Within r2SCAN meta-GGA, CaF2-type NiSi2 (-3% uniaxial strain along [001]) is found to have a lowest optical phonon frequency at Γ (imaginary shown as negative) of 318.9 cm⁻¹.

HfZrO4 (space group P-4m2) (-1.5% biaxial strain in the (001) plane) was studied in rev-vdW-DF2, where its lowest optical phonon frequency at Γ (imaginary shown as negative) equals 135.2 cm⁻¹.

Within SevenNet-l3i5 (machine-learned potential), W2CoNiSi2 (space group R-3m) is found to have a lowest optical phonon frequency at Γ (imaginary shown as negative) of 110.3 cm⁻¹.

BaTaO3 (space group Pm-3m) was studied in PET-OMAD-S (machine-learned potential), where its lowest optical phonon frequency at Γ (imaginary shown as negative) equals 114.3 cm⁻¹.

Within DFT-LDA, SnGe2O6 (space group C2) (remark: doubtful: it relaxed to a cell whose proportions differ from the given one's by over 8%) is found to have a lowest optical phonon frequency at Γ (imaginary shown as negative) of 117.3 cm⁻¹.

cubic WO3 (-0.5% biaxial strain in the (001) plane) was studied in PET-OMat-S (machine-learned potential), where its lowest optical phonon frequency at Γ (imaginary shown as negative) equals 48.29 cm⁻¹.

Within GGA-PBEsol, matlockite PbFCl (-2.25% biaxial strain in the (001) plane) is found to have a lowest optical phonon frequency at Γ (imaginary shown as negative) of 46.44 cm⁻¹.

Within PET-OMAD-S (machine-learned potential), ZnSiN2 (space group R3m) is found to have a lowest optical phonon frequency at Γ (imaginary shown as negative) of 177.5 cm⁻¹.

ThHg2 (space group P63/mmc) (-1.2% biaxial strain in the (10-10) plane) was studied in GGA-PBEsol, where its lowest optical phonon frequency at Γ (imaginary shown as negative) equals 57.53 cm⁻¹.

ordered Ta0.5Nb0.5Se4 (space group P422) was studied in MACE-MPA-0 (machine-learned potential), where its lowest optical phonon frequency at Γ (imaginary shown as negative) equals 82.31 cm⁻¹.

ordered Hf0.5Zr0.5N (space group P4/mmm) (-3% biaxial strain in the (001) plane, other dimensions held) was studied in PET-MAD-S 1.6 (machine-learned potential), where its lowest optical phonon frequency at Γ (imaginary shown as negative) equals 133.3 cm⁻¹.

Within DFT-LDA, CuAu-ordered Al0.5Ga0.5As is found to have a lowest optical phonon frequency at Γ (imaginary shown as negative) of 84.26 cm⁻¹.

Ge3Si (space group P-3m1) (-0.8% uniaxial strain along [0001]) was studied in GGA-PBE, where its lowest optical phonon frequency at Γ (imaginary shown as negative) equals 53.56 cm⁻¹.

AlAgCu (space group Imma) was studied in PET-MAD-S 1.6 (machine-learned potential), where its lowest optical phonon frequency at Γ (imaginary shown as negative) equals -83.27 cm⁻¹.

Within PET-OMat-S (machine-learned potential), EuSiN2 (space group P3m1) is found to have a lowest optical phonon frequency at Γ (imaginary shown as negative) of 157.2 cm⁻¹.

WSSe (space group P-3m1) (+3% shear strain between [1-100] and [11-20]) was studied in PBE+D3(BJ), where its lowest optical phonon frequency at Γ (imaginary shown as negative) equals 27.12 cm⁻¹, its mean electronic dielectric constant ε∞ equals 12.42 and its long-wavelength index of refraction (isotropic average) equals 3.524.